SrNiAgGe(100) in P4/nmm, d_slab = 5.9 Å | LDA (remark: doubtful: it includes the strain energy of another functional's geometry) | surface formation energy 1.01 J m⁻²